## PbGe (F-43m), point defect Al_{Pb}, dopant: Al, 25%
DFT (PBEsol) results
density of states N(E) averaged over approximately EF ± 0.4 eV: 0.308 states/eV per atom

## iridium, (001) thin film, about 10 Å thick, with platinum in place of the outermost iridium
vdW-DF results
electron work function: 5.42 eV

## strontium pernitride (I4/mmm), neutral point defect H_{i}, supercell of 24 atoms
DFT (PBEsol) results
density of states N(E) averaged over approximately EF ± 0.4 eV: 0.498 states/eV per atom

## ordered In0.25Al0.75N (Cm), neutral point defect Va_{Al} (site 1 of 3), supercell of 32 atoms
DFT (PBEsol) results
mean outward relaxation of the nearest neighbours around the defect: 0.283 angstrom
max. displacement of host atoms: 0.345 angstrom

## ferroelectric LiTaO3 (R3c), (11-20) surface, 7.7 Å film
DFT (PBE) results
IP: 7.01 eV

## CoNi3Ge2Si2 (Pm)
DFT (PBE) results
volume: 12.8 A^3/atom

## manganous sulfide (R-3m), neutral point defect Va_{Mn}, 28-atom supercell, Mn-rich conditions
SevenNet-l3i5 (machine-learned potential) results
ΔEf: 0.02 eV

## Co (Fd-3m), (001) surface, 7.6 Å film
DFT (PBE) results
density of states N(E) averaged over approximately EF ± 0.2 eV: 1.256 states/eV per atom
electron spin polarization in an energy window around EF: -74.59 %
maximum local spin moment: 1.907 Bohr magnetons